Computed values

Compound	Space group	Case	expt.	Functional	Remark	Result
NiZnAs	P4/nmm	(001) surface plane, 5.5 Å film	-	HSE06	-	computed energy band gap 0.00 eV
Al4Zr2C5	R-3m	Mo substituting for Zr, 1 in 6	-	LDA	doubtful: it includes the strain energy of another functional's geometry	substitutional energy 2.13 eV
Nb3Te5	P1	neutral Nb vacancy (site 2 of 6), 32-atom cell, Te-rich	-	r2SCAN-L	doubtful: it includes the strain energy of another functional's geometry	E_form -1.70 eV
Y₃RhNi	P2₁/m	(010) surface plane, 7.9 Å film	-	HSE06	doubtful: it includes the strain energy of another functional's geometry	surface energy σ 1.14 J/m2
Ni₇Sn	Fm3̄m	Mn_Ni (next to 12 Ni), 1 in 28	-	r2SCAN	doubtful	substitutional energy -0.94 eV
TaPt	P4/mmm	(110) surface plane, 9.9 Å film	bulk TaPt (phase not stated): band gap = 0 eV (a metal, no gap)	r2SCAN+SOC	-	computed energy band gap 0.00 eV
tungsten digermanide	I4/mmm	-	-	BEEF-vdW	-	density of electronic states g(E) within roughly 0.4 eV on either side of the Fermi level 0.266 states/eV per atom
Li₃AlGa₂O₆	Cm	(010) surface plane, 4.6 Å film	-	r2SCAN	-	ionization potential (IP) 6.44 eV
Pb₇Se₅Te₂	C2/m	neutral V_Te, 42-atom cell, from the pure elements	-	HSE06	doubtful: it includes the strain energy of another functional's geometry	E_form 2.21 eV
Zr₅CoSb₃	P6₃/mcm	Cu_Co, 1 in 4	-	r2SCAN	-	density of electronic states g(E) within roughly 0.4 eV on either side of the Fermi level 0.635 states/eV per atom
mercury polonide	P3₁21	Cd_Hg, 8.33% Cd	-	optB88-vdW	-	computed widest band gap in the vicinity of the Fermi level 0.225 eV; computed energy of the lowest unoccupied state relative to the highest occupied state 0.225 eV
Rb6TeSe5	P31m	-	-	r2SCAN	-	atomic volume 40.9 Å³/atom
lithium metathioborate	I4̄2d	-	-	MACE-MPA-0 (machine-learned potential)	-	K_0 80 GPa
Rb₂CaZn₂Se₄	C2/m	-	-	SevenNet-l3i5 (machine-learned potential)	-	atomic volume 29.4 Å³/atom
9R-barium germanate	-	-	-	r2SCAN	-	E_form -2.46 eV per atom
Sc₈Ta	I4/mmm	neutral Scᵢ, 27-atom cell, Ta-rich	-	PET-OMat-S (machine-learned potential)	-	E_form 2.45 eV
CsCl-type BeCu	-	(110) surface plane, 9.4 Å film	-	PBEsol	-	surface energy σ 2.07 J/m2
SrHOBr	C2/m	(010) surface, 8.5 Å film	-	HISS	doubtful: it includes the strain energy of another functional's geometry	surface energy σ 0.39 J/m2
rutile TiO2	P42/mnm	-	formation enthalpy = -912 kJ/mol, or -3.15 eV/atom (rutile, 298 K)	SevenNet-l3i5 (machine-learned potential)	-	E_form -3.02 eV per atom
ordered CdGe₀.₅Si₀.₅P₂	I4̄	-	-	PBEsol	-	computed widest band gap in the vicinity of the Fermi level 1.250 eV; computed energy of the lowest unoccupied state relative to the highest occupied state 1.250 eV
Ca₂Au₂Cu	Immm	-	-	HSE06	-	computed energy band gap 0.00 eV
CaNiSi₂	Cmcm	-	-	HSE06	-	density of electronic states g(E) within roughly 0.2 eV on either side of the Fermi level 0.311 states/eV per atom
CaPdGe	P2₁/c	(010) surface plane, 11.4 Å film	-	r2SCAN+rVV10	-	density of electronic states g(E) within roughly 0.2 eV on either side of the Fermi level 0.450 states/eV per atom
RhPd₈	I4/mmm	-	-	r2SCAN+SOC	-	computed energy band gap 0.00 eV
Hf₃S₅Te	P3m1	Cl_S (site 3 of 5), 1 in 20	-	HSE06+D3(BJ)	-	substitutional energy 0.43 eV
Au₅AgSb	P4/mmm	-	-	OFR2	-	density of electronic states g(E) within roughly 0.4 eV on either side of the Fermi level 0.401 states/eV per atom
VIr₅	Cmmm	(100) surface plane, 7.6 Å film	-	MACE-MPA-0 (machine-learned potential)	-	surface energy σ 2.88 J/m2
cubic Laves phase TaCr₂	-	Mn_Ta, 1 in 8	-	LDA	doubtful: it includes the strain energy of another functional's geometry	substitutional energy 1.40 eV
ZrIrP	P-62m	(10-10) surface, 22.1 Å film	-	r2SCAN+SOC	doubtful: it includes the strain energy of another functional's geometry	surface energy σ 2.09 J/m2
BaAlSiF	P4/nmm	-	-	PBEsol	-	atomic volume 21.1 Å³/atom
GeRhTe₃	-	neutral V_Rh in a sheet, 30-atom cell, from the pure elements	-	r2SCAN+D3(BJ)-ATM	doubtful: it includes the strain energy of another functional's geometry	E_form 3.12 eV
alpha-copper(II) orthovanadate	-	Sb_V, 1 in 4	-	PBEsol+DMFT	-	long-time d-shell moment in the paramagnet (maximum over sites) 0.858 μ_B; largest unscreened (instantaneous) d-shell local moment 0.948 μ_B